First-principles data

MACE-MPA-0 (machine-learned potential) predicts that FePt4 intermetallic in I4/m, tetragonal has a K_0 of 242 GPa. MACE-MPA-0 (machine-learned potential) gives the calcium sulfide CaS2 in Immm, orthorhombic a K_0 of 46 GPa. PET-OMat-S+D3(BJ) (machine-learned potential) predicts that Al2Ga4As3Sb3 in P3m1 has a K_0 of 59 GPa. DFT-PBEsol predicts that the zirconium silver germanide Zr2Ag3Ge in Pmm2, orthorhombic has a K_0 of 126 GPa.